Formula	Symmetry	System	Functional	Remark	Result
wurtzite-structure AlN with 6.25% cation-site occupancy by silicon and 2.08% charge-compensating metal-site vacancies	-	(0001) film, +2% epitaxial strain, one Al44Si3N48 SQS supercell	DFT (PBEsol)	not checked against measurements	a lattice parameter 3.166 angstrom; c-axis length 4.912 angstrom
anatase TiO2	I41/amd	Fe on Ti's site, charge -1, spin 5/2, about D2d symmetry, nucleus: Fe with 6 O at 1.98 to 2.04 Å, part of the defect and with the most spin	HSE06 hybrid DFT	-	integrated spin magnetization in the atom's Voronoi volume 4.282 electrons; s-projected spin magnetization within the atom's PAW sphere 0.012 electrons; p-orbital spin population in the atom's PAW sphere 0.020 electrons; d-orbital spin population in the atom's PAW sphere 4.214 electrons
antipolar orthorhombic (Pbca) HfO2 with Al on 6.25% of the cation sites and compensating vacancies on 1.56% of the O sites, with the dopants filling adjacent cation planes in turn, normal to the polar phase's b axis	-	fully relaxed Hf30Al2O63 supercell	DFT-LDA	not checked against measurements	ΔE vs. Pca2_1 -7.5 meV per formula unit
Ru	-	Pt(Ru)	RPBE	the same calculation in PBEsol missed its lab check	lowest eigenvalue of the elastic dipole tensor (positive for lattice expansion) 2.8 eV; middle principal value of the elastic dipole tensor P_ij (positive = expands the crystal) 2.8 eV; largest principal value of the elastic dipole tensor (positive for lattice expansion) 3.7 eV
amorphous SiO2 with 4.1 OH per nm²	-	reaction O-H* + SiPh(OMe)3 → O-Si(OMe)3* + C6H6 (first ligand exchange), 1.45 nm² cell	RPBE//r²SCAN+rVV10	r2SCAN+rVV10 missed its lab check on barriers; one patch of a glass that a learned potential made	surface reaction barrier from the adsorbed reactant, E_act 1.67 eV; transition-state energy relative to the separated reactants 1.92 eV; barrier for the back reaction of the adsorbed products 2.57 eV; ΔE‡_overall, largest rise from any state to a subsequent one, desorption step included 1.92 eV
HN(CH3)2(ads) → N(CH3)2(ads) + H(ads) on Si-terminated tetragonal MoSi2(112)	-	-	r²SCAN+rVV10//rev-vdW-DF2	not checked against measurements	reaction energy for separately adsorbed reactants and products -0.38 eV
Se–Rb pair (neutral atoms, isolated)	-	lowest-energy state found, zero impact parameter, as a function of c.m. collision energy	scalar-relativistic Hartree-Fock	not checked against measurements	minimum interatomic separation R_min in a collision at 1 eV 2.242 angstrom; minimum interatomic separation R_min in a collision at 3 eV 2.095 angstrom; minimum interatomic separation R_min in a collision at 10 eV 1.791 angstrom; minimum interatomic separation R_min in a collision at 30 eV 1.459 angstrom; minimum interatomic separation R_min in a collision at 100 eV 1.137 angstrom; minimum interatomic separation R_min in a collision at 300 eV 0.858 angstrom
hydroxylated bixbyite In2O3(111), with 3.4 bridging OH per nm²	-	C atom (in C2H5S; bonded to 2 H, C and S) of reacted EtSH (split into C2H5S (on In) and H (on O)), coverage 0.56 per nm²	PBEsol ΔSCF on r²SCAN+rVV10 geometries	not checked against measurements; other products may be lower	core-level C 1s binding-energy shift (relative to C bonded to 2 H, C and S in gaseous EtSH) -2.04 eV
a-InGaZnO4 (cooling rate 270 K/ps)	-	O atom (neighbours Zn at 2.06 Å (which has 5 O), In at 2.10 Å (5 O), In at 2.14 Å (6 O), In at 2.30 Å (7 O)), undefected host, quenched structure no. 4, broadening width 1 eV, energies corrected to reproduce the experimental peak in ZnO	r²SCAN with half a core hole	such values missed their lab check; a learned potential made the glass	O K-edge absorption onset at a cross section of 0.25 Mb 531.39 eV; center of gravity of the O K-edge absorption from 528 to 548 eV 538.58 eV; position of the 1st of 3 absorption peaks at the O K edge 533.4 eV; position of the 2nd of 3 oxygen K-edge absorption peaks 536.0 eV; position of the 3rd of 3 oxygen K-edge X-ray absorption peaks 539.6 eV
gas-phase silylation Si(CH3)3(N(CH3)2) + Si2H6 → CH3Si(CH3)2SiH3 + SiH3N(CH3)2	-	-	CCSD(T)//ωB97X-D3(BJ)	not checked against measurements	reaction enthalpy ΔH_r (298 K) 16.3 kJ/mol
substitutional nitrogen impurity (N_O) in amorphous In-Ga-Zn-O of composition In:Ga:Zn = 2:1:3	-	-	HSE06 (relaxed in HSE06)	a learned potential made the glass; not checked against measurements, and a related check on crystals missed	site-to-site standard deviation of the +1/-1 thermodynamic transition level 0.33 eV; site-to-site standard deviation of the +1/0 thermodynamic transition level 0.34 eV; site-to-site standard deviation of the 0/-1 thermodynamic transition level 0.42 eV; site-to-site spread (1σ) in the (+1/-1) defect level position above E_v 0.30 eV; site-to-site spread (1σ) in the (+1/0) defect level position above E_v 0.31 eV; site-to-site spread (1σ) in the (0/-1) defect level position above E_v 0.40 eV
Hf(NMe2)4 adsorbed on aminated monoclinic HfO2(001), with 3.8 bridging NH2 and 3.8 bridging OH per nm²	-	coverage 0.95 × 10¹⁴ cm⁻², molecular state	HSE06-D3//r²SCAN+rVV10	not checked against measurements; the surface is metastable, as it has a lower form; at best metastable, as a reacted form is lower in r2SCAN+rVV10	adsorption energy (negative if bound) -1.67 eV
P21/c Hf0.5Zr0.5O2 co-doped with 12.5% Al and 6.25% Ce on the cation sublattice, charge-compensated by vacancies on 3.12% of O sites	-	fully relaxed, single Hf13Zr13Al4Ce2O62 SQS	r²SCAN+rVV10	-	Q_Bader(Al), mean 2.59 e; Q_Bader(Hf), mean 2.71 e; Q_Bader(Zr), mean 2.68 e; Q_Bader(Ce), mean 2.39 e; Q_Bader(O), mean -1.37 e
antipolar orthorhombic Pbca Hf0.5Zr0.5O2 with a tellurium cation fraction of 3.12%	-	fully relaxed, single Zr16Hf15TeO64 SQS	DFT (PBEsol)	not checked against measurements	min(a_pc, b_pc, c_pc) 5.016 angstrom; pseudocubic lattice parameter b_pc, with a_pc ≤ b_pc ≤ c_pc 5.069 angstrom; long-axis lattice parameter of the pseudocubic cell 5.241 angstrom
NH3(a) → NH2(a) + H(a) on NiSi(111)-Ni/Si	-	-	RPBE//rev-vdW-DF2	not checked against measurements	reaction energy for separately adsorbed reactants and products -0.49 eV
bare TiN(100) surface	-	reaction [C6H6N]* + MoOCl4 → Cl* + [C6H6N]MoOCl3 at a full inhibitor layer of aniline (bound by aniline → C6H6N* + ½ H2; 4.5 per nm²), 1.78 nm² supercell	optB88-vdW//r²SCAN+rVV10	not checked against measurements; other bonds change too	adsorbed-product state energy with respect to the isolated reactants -0.93 eV; reaction energy between isolated reactants and isolated products 0.13 eV